Calculated properties

- MgW4Ir5 (space group P4/mmm): DFT (r2SCAN) lattice constant a 2.792 angstrom, lattice parameter c 19.13 angstrom